DFT results

DFT (r2SCAN) predicts that I at an interstitial site in Ni3Si (space group Pm-3m, No. 221) (I kicks out one Si and occupies its site, I2 partial pressure of 1 bar, neglecting compound formation) (remark: not checked against measurements; the lowest interstitial has a host atom off its site, which may take a high barrier to reach; the whole cell distorts with the interstitial, so it may depend much on the cell's size; the small cell strains the interstitial, raising its energy) has a log10 of the equilibrium concentration of dissolved I in atoms per host atom at 100 °C of -110.8, a log10 of the equilibrium concentration of dissolved I in atoms per host atom at 400 °C of -63.0 and a log10 of the equilibrium concentration of dissolved I in atoms per host atom at 800 °C of -40.8.